formula  space group  case  functional  remark  result
CaBi  P4/mmm  -  DFT-LDA  -  electronic density of states near the Fermi level (within about 0.2 eV) 0.413 states/eV per atom; ⟨v_F⟩ 9.904 10⁵ m/s
Np₂Rh₂In  P4/mbm  -  hybrid DFT (HSE06)  -  electronic density of states near the Fermi level (within about 0.2 eV) 0.530 states/eV per atom; spin polarisation near the Fermi level -1.13 %; maximum spin magnetic moment on a single atom 3.149 Bohr magnetons
Ir2NiO6  P42/mnm  (001) surface, 4.6 Å film  BEEF-vdW  doubtful  electronic density of states near the Fermi level (within about 0.2 eV) 0.705 states/eV per atom; spin polarisation near the Fermi level 86.83 %; maximum spin magnetic moment on a single atom 0.819 Bohr magnetons
IrCo2Cu2Al5  C2/m  (010) surface, 8.0 Å film  BLYP  -  electronic density of states near the Fermi level (within about 0.2 eV) 0.571 states/eV per atom
IrO₃  R3̄c  (112̄0) face, t_film = 7.2 Å  vdW-DF2  -  electronic density of states near the Fermi level (within about 0.2 eV) 0.507 states/eV per atom
HfPt₇  I4/mmm  (100) face, t_film = 7.9 Å  hybrid DFT (HSE06)  -  electronic density of states near the Fermi level (within about 0.2 eV) 0.611 states/eV per atom
VWAl  P3m1  -  hybrid DFT (HSE06)  -  electronic density of states near the Fermi level (within about 0.2 eV) 0.190 states/eV per atom; ⟨v_F⟩ 6.674 10⁵ m/s
ZrCoC  P-62m  (10-10) surface, 20.6 Å film  hybrid DFT (HSE06)  doubtful: the cells may be in different spin or electronic states, so their differences needn't come from the stated change  electronic density of states near the Fermi level (within about 0.2 eV) 0.152 states/eV per atom; spin polarisation near the Fermi level 54.82 %; maximum spin magnetic moment on a single atom 1.839 Bohr magnetons
Sc₃PtGa₅  P6̄2m  (101̄0) face, t_film = 22.9 Å  DFT (PBEsol)  -  electronic density of states near the Fermi level (within about 0.2 eV) 0.382 states/eV per atom
CrRh₂Co  I4/mmm  -  DFT (r2SCAN)  -  electronic density of states near the Fermi level (within about 0.2 eV) 0.963 states/eV per atom; ⟨v_F⟩ 3.013 10⁵ m/s; spin polarisation near the Fermi level -7.26 %; maximum spin magnetic moment on a single atom 2.838 Bohr magnetons
IrCo  Pnma  (001) face, t_film = 10.3 Å  HISS  -  electronic density of states near the Fermi level (within about 0.2 eV) 0.257 states/eV per atom; spin polarisation near the Fermi level -34.93 %; maximum spin magnetic moment on a single atom 2.409 Bohr magnetons
FeCoNi  P4/mmm  (110) face, t_film = 3.5 Å  DFT (r2SCAN)  -  electronic density of states near the Fermi level (within about 0.2 eV) 0.836 states/eV per atom; spin polarisation near the Fermi level -64.62 %; maximum spin magnetic moment on a single atom 3.127 Bohr magnetons
La5AgZn4  -  (110) film, about 8 Å thick, with Cu for the outermost Ag  SOGGA  -  electronic density of states near the Fermi level (within about 0.2 eV) 0.968 states/eV per atom
In3PSb2  P-3m1  -  hybrid DFT (HSE06)  doubtful  electronic density of states near the Fermi level (within about 0.2 eV) 0.378 states/eV per atom
W₃GaAl₃Ge₂  C2  (001) face, t_film = 20.0 Å  DFT (r2SCAN)  -  electronic density of states near the Fermi level (within about 0.2 eV) 0.384 states/eV per atom
ScFe₆Ge₆  P6/mmm  (101̄1) face, t_film = 3.8 Å  DFT (r2SCAN)  not the ground state  electronic density of states near the Fermi level (within about 0.2 eV) 0.631 states/eV per atom; spin polarisation near the Fermi level 14.57 %; maximum spin magnetic moment on a single atom 3.023 Bohr magnetons